First-principles data

non-polar orthorhombic (Pbcn) Hf0.5Zr0.5O2 with Sc on 6.25% of the cation sites and Cl on 3.12% of the anion sites, stress-free, one quasi-random Hf15Zr15Sc2O62Cl2 cell by PBEsol (remark: not checked against measurements) → theoretical bandgap (counting any defect levels) 4.35 eV
monoclinic ZrO2, Cl–Ta complex (Cl_O–Ta_Zr), charge +1, spin 1/2, on the O site with 3 Zr at a mean 2.09 Å, about C1 symmetry, nucleus: Zr with 7 O at 2.04 to 2.25 Å, 3.34 Å from the atom with the most spin by PBEsol on HSE06 geometries (remark: hardly checked against measurements for such a metal; the isotropic part lacks core polarization) → b(⁹¹Zr) (axial hf coupling, A∥ = a + 2b) 0.57 MHz
gaseous TiCl3Br, name: bromotrichlorotitanium by binary-encounter-Bethe (BEB) theory on G0W0 levels//ωB97X-D3(BJ) (remark: not checked against measurements) → Maxwell-averaged electron ionisation rate coefficient ⟨σv⟩ at T_e = 2 eV 3.1e-16 m³/s, Maxwell-averaged electron ionisation rate coefficient ⟨σv⟩ at T_e = 3 eV 3.1e-15 m³/s, Maxwell-averaged electron ionisation rate coefficient ⟨σv⟩ at T_e = 5 eV 2.3e-14 m³/s, Maxwell-averaged electron ionisation rate coefficient ⟨σv⟩ at T_e = 10 eV 1.2e-13 m³/s
gas-phase protolysis SiH2(N(CH3)2)(OH) + H2O → SiH(N(CH3)2)(OH)2 + H2 by transition-state theory with Eckart tunneling on r2SCAN-D4//ωB97X-D3(BJ) (remark: the same calculation in ωB97M-V missed its lab check on rates) → base-10 logarithm of the limiting high-pressure rate constant k_∞ in cm³ molecule⁻¹ s⁻¹ at 100 °C -28.6, base-10 logarithm of the limiting high-pressure rate constant k_∞ in cm³ molecule⁻¹ s⁻¹ at 200 °C -25.7, base-10 logarithm of the limiting high-pressure rate constant k_∞ in cm³ molecule⁻¹ s⁻¹ at 300 °C -23.7, base-10 logarithm of the limiting high-pressure rate constant k_∞ in cm³ molecule⁻¹ s⁻¹ at 400 °C -22.2
bare NiSi(010), in the setting Pnma, whose b is the shortest axis, surface Ni atom (bonded to H and 5 Si, and to Si of the adsorbate; 0.2 Å above the adsorbate-free surface's top heavy atom) beside intact adsorbed SiH2(NEt2)2, coverage 0.44 per nm² by r2SCAN on r2SCAN+rVV10 geometries (remark: the thin slab distorts; the surface is metastable, as it has a lower form) → Bader effective charge of nickel in the ground state -0.17 e, Bader charge on core-ionised Ni, counting the hole's positive charge 0.14 e
NH2NH on Rh(211) with 1.7 preadsorbed MeCp ligands per nm², 1.78 nm² cell by rev-vdW-DF2 (remark: this method missed its lab check on clean surfaces; the layer has a lower arrangement that the search missed; the clean surface was searched harder than the layer; the clean surface's cell may differ in width) → shift in adsorption energy vs. the clean surface (positive if weaker) 0.24 eV
orthorhombic Hf0.5Zr0.5O2(100)/amorphous Al2O3 stack, interstitial O (charge 0; 4.1 Å into the amorphous Al2O3 from the interface; nearest its centre are O at 0.0 Å, O at 1.4 Å and Al at 1.8 Å) in a stack by PBEsol on HSE06 geometries (remark: atoms' shifts narrowly missed their lab check; one small model of the interface; the alloy is an ordered stand-in; a lower structure may be missing) → initial-state O 1s XPS shift produced by the defect at a single atomic site 1.4 Å from its center 2.38 eV, initial-state Al 2p XPS shift produced by the defect at a single atomic site 1.8 Å from its center 0.28 eV, initial-state O 1s XPS shift produced by the defect at a single atomic site 2.5 Å from its center -0.16 eV, initial-state Al 2p XPS shift produced by the defect at a single atomic site 2.5 Å from its center 0.13 eV, initial-state Al 2p XPS shift produced by the defect at a single atomic site 2.6 Å from its center -0.03 eV, initial-state O 1s XPS shift produced by the defect at a single atomic site 2.6 Å from its center -0.11 eV
amorphous In-Zn-O with In:Zn = 1:2, O atom (bonded to 2 In and 2 Zn; to 2 In and 1 Zn without the defect; 2.75 Å from the defect) at interstitial H (charge -1; as a hydroxyl; nearest metals Zn at 2.4 Å, Zn at 2.4 Å, Zn at 2.4 Å, Zn at 2.4 Å and In at 2.5 Å) by LAK on r2SCAN geometries (remark: such values missed their lab check; a learned potential made the glass; it may ionize in a larger cell; metals trap two of the electrons, and in HSE06 such forms are almost never as stable as charge +1) → electric quadrupole coupling constant C_Q of the O-17 nucleus 2.24 MHz
step SiF3N(CH3)2* → N(CH3)2* + SiF3* on the (131) surface of C54-TiSi2 (a < b < c) with Si/Ti termination by optB88-vdW//rev-vdW-DF2 (remark: not checked against measurements) → reaction energy with each species adsorbed separately -0.72 eV
interstitial H in amorphous In-Ga-Sn-O with an In:Ga:Sn atomic ratio of 4:1:1, 155-atom sample no. 6, Fermi level at the conduction band minimum, against ½H2 by DD-PBE0 (remark: a learned potential made the glass; not checked against measurements; includes a lasting rearrangement of the glass) → most-stable-site formation energy (charge -1, OH plus two adjacent trapped electrons) -0.40 eV
pristine Ta(110), Ru atom (in C5H5Ru; bonded to 5 C, and to 4 Ta of the surface) of the adsorbed product of the step RuCp2 → Ru(C5H5)* + C5H5*, coverage 0.81 per nm² by r2SCAN ΔSCF on r2SCAN+rVV10 geometries (remark: its lab check passed, but had no case like this; its calibration, in a metal, may not carry over; the product may have lower forms; less sure for a transition metal in a compound) → Ru 3d5/2 binding energy (referenced to the Fermi level, calibrated to one measured line) 279.52 eV
fluorine-passivated α-Al2O3(0001) with 15.3 fluorine atoms per nm², ligand transfer F* + Al(C2H5)3 → C2H5* + AlF(C2H5)2, which hands C2H5 to a top Al atom (originally bonded to 3 O and 3 F), 1.37 nm² cell by HSE06-D3(BJ)//r2SCAN+rVV10 (remark: not checked against measurements) → adsorption energy before reaction (negative if bound) -0.69 eV, overall reaction energy for the lowest-energy surface structure found, separated reactants to separated products 0.91 eV